Calculated properties

compound  symmetry  system  method  remark  result
cubic aluminum  Fm-3m  Os substituting for Al at the (111) coherent twin boundary  PBEsol on rescaled r²SCAN geometries (VASP)  not checked against measurements; the reference site may not be converged  E_seg at the site nearest the fault plane, negative for binding 0.004 eV; segregation energy at the lowest-energy site near the fault (negative = bound) -0.017 eV
Ga in place of one Mo atom 3.0 Å below the Mo(100) surface  -  -  rev-vdW-DF2  this method missed its lab check on pure metals; reference state: run without spin, though it may be magnetic  energy of segregation from the corresponding site 4.6 Å deep to this site (negative if favorable) -0.47 eV
GaAs  F-43m  Zr on Ga's site at the coherent twin boundary on (111), a rotation twin, charge +1  PBEsol on rescaled r²SCAN geometries (VASP)  not checked against measurements; uncertain by about 0.005 eV from the potential step across the fault  dopant segregation energy at the site closest to the fault plane, taken from the side of the polar fault with the lower dopant energy, negative values meaning segregation is favored -0.098 eV
cubic copper  Fm-3m  substitutional Pt on the Cu site at the (111) extrinsic stacking fault  PBEsol on r²SCAN geometries  not checked against measurements  E_seg at the site nearest the fault plane, negative for binding 0.012 eV; segregation energy at the lowest-energy site near the fault (negative = bound) 0.001 eV